r2SCAN+rVV10 gives a stepped Au(100) surface with a single Cr adatom at a close-packed step (remark: this method missed its lab check on metal adatoms) an adsorption energy at the step's foot, from the free atom (negative if bound) of -3.274 eV.

RPBE predicts that a single Ti adatom at an A step (with a square microfacet) of Ir(111) (remark: the same calculation in r2SCAN+rVV10 missed its lab check on metal adatoms) has an adsorption energy at the step's foot, from the free atom (negative if bound) of -7.232 eV.

RPBE gives a single Zr adatom at an A step (with a square microfacet) of Cu(111) (remark: the same calculation in r2SCAN+rVV10 missed its lab check on metal adatoms; the adatom is metastable, as it's lower once it enters or rearranges the surface) an adsorption energy at the step's foot, from the free atom (negative if bound) of -4.673 eV.

DFT (PBEsol) gives a single Rh adatom at an A step (with a square microfacet) of Hf(0001) (remark: the same calculation in r2SCAN+rVV10 missed its lab check on metal adatoms) an adsorption energy at the step's foot, from the free atom (negative if bound) of -8.325 eV.